- Mo₃Ru₂Cu₃ (space group No. 115): DFT-PBEsol intrinsic resistivity at 300 K 75.9 micro-ohm cm